crystal; space group; case; functional; remark; result
ordered Cd0.5Mg0.25Zn0.25Cl2; -; two-dimensional structure; LDA; -; ionization potential 8.20 eV
GaO6Sr2V; Fm-3m; neutral vanadium vacancy defect (Va_V), 40-atom supercell, elemental reference states; LDA; doubtful: it includes the strain energy of another functional's geometry; defect formation energy 15.18 eV